Computed values

We ran PBEsol ΔSCF on r2SCAN+rVV10 geometries on a surface Ti atom (bonded to 5 O, and to O of the adsorbate; 1.3 Å below the adsorbate-free surface's top heavy atom; one of 2 alike) beside reacted hexafluoroacetylacetone (enol) (split into C5HF6O2 (on Ti) and H (on O)) on bare (110) surface of rutile TiO2 (at a coverage of 0.87/nm²) (remark: its lab check passed, but had no case like this; other products may be lower; less sure, as electrons probably drifted into a level that the hole pulls down; less sure for a transition metal in a compound) and found that its core-level Ti 2p3/2 binding-energy shift (relative to the substrate's own line) is 0.16 eV.